DFT results

* SiH3N(CH3)2* → SiH2N(CH3)2* + H* on Si-terminated PtSi(011) (b < a < c) with 5.1 F nm⁻² preadsorbed, simulation cell of 1.58 nm² in the surface plane: RPBE//rev-vdW-DF2 (remark: the surface itself rearranges; the layer rearranges into a higher form than its reference, and a lower one may exist; DFT didn't follow the whole path) activation barrier relative to the adsorbed reactant 1.01 eV, ΔE_a,app (covered − clean), with gas-phase reference states 0.94 eV